When a Ga atom (bonded to 4 O; 2.95 Å from the defect) at an O vacancy holding one H (charge +1; as H on metal; the missing O was bonded to 4 Zn; nearest metals Zn at 1.9 Å, Zn at 2.0 Å, Zn at 2.0 Å, Zn at 2.4 Å and Zn at 3.1 Å) in amorphous ternary oxide containing gallium and zinc in a mole ratio of 1 to 5 is calculated with HSE06 on r2SCAN geometries (remark: such values missed their lab check; a learned potential made the glass), the NQCC C_Q for Ga-71 is 13.0 MHz.
When the band of the skeletal bend at CH bonded to two C and Co (mixed with the Co-C stretch of CH bonded to two C and Co; the lower in wavenumber of 2 such; one mode per cell) at the reacting site after the step aniline → NHPh* + H* (aniline dissociates at a bond to H) on bare cobalt (0001) substrate (slab model with a cell area of 0.8 nm²) is calculated with r2SCAN+rVV10 (remark: the product may have lower forms), the portion of the band attributable to the stated motion is 36 %.
When the C-P pair (interstitial C and P on Ru's site) in Ru (P6₃/mmc, hexagonal) (96-site supercell, pair separation 4.55 Å, 1 common host neighbor, C coordinated by 6 Ru) is calculated with DFT (r2SCAN), the off-center displacement of P is 0.19 Å.
We ran DD-RSH-CAM on a Ni interstitial in ordered ZnSe₀.₂₅S₀.₇₅ (P-43m, cubic) (chemically ordered alloy) and found that its nearest-neighbor Ni-S distance (charge state +2) is 2.57 Å and its nearest-neighbor Ni-S distance (charge state +1) is 2.35 Å.
We ran DFT (r2SCAN) on Re diffusion by exchange with a vacancy in IrSi (Pnma, orthorhombic) (replacing iridium, paired with an iridium vacancy, b the shortest and c the longest axis) (remark: this method missed its lab check) and found that its activation energy of diffusion at a fixed vacancy concentration is 2.94 eV.
We ran rev-vdW-DF2 on solid C3H12BN (SMILES [BH3-][NH2+]CCC) (molecular solid crystallizing in P21/c, primitive cell containing 4 formula units) (remark: this method missed its lab check on differences between like compounds; this functional's sublimation energies depend on the pseudopotentials) and found that its static-lattice sublimation energy is 100.5 kJ/mol, its molar enthalpy of sublimation at T = 298 K is 95.8 kJ/mol, its intermolecular cohesive energy (molecules fixed in their crystal conformation) is 103.6 kJ/mol and its conformational energy change from the in-crystal to the relaxed gas-phase geometry is -3.1 kJ/mol.
We ran DFT (r2SCAN) on an O atom (bonded to 3 Ga; 3.65 Å from the defect) at an O vacancy holding one H (charge -1; as H on metal; the missing O was bonded to 3 Ga; nearest metals Ga at 1.6 Å, Ga at 1.7 Å, Ga at 2.2 Å, Ga at 3.2 Å and Ga at 3.3 Å) in amorphous ternary oxide containing gallium and zinc in a mole ratio of 5 to 1 (remark: not checked against measurements; a learned potential made the glass; metals trap two of the electrons; without the cell's charged background, about 0.2 eV higher per unit of positive charge; with the core hole its sign may differ) and found that its initial-state contribution to the O 1s binding energy shift from the average over O atoms in the defect-free film is 0.47 eV and its initial-state chemical shift of the O 1s XPS binding energy from the same atom's defect-free value is -0.08 eV.
When a defect pair of Ge on the Al site and Ti on the Al site in AlN (charge -1, spin 1/2, about Cs symmetry, nucleus: Al with 4 N at 1.86 to 1.90 Å, 3.32 Å from the atom with the most spin, mean of 2 alike) is calculated with PBEsol on HSE06 geometries (remark: the isotropic part lacks core polarization), the a_iso(²⁷Al) is 20.7 MHz and the ²⁷Al anisotropic hyperfine constant b (A∥ = a + 2b) is 1.33 MHz.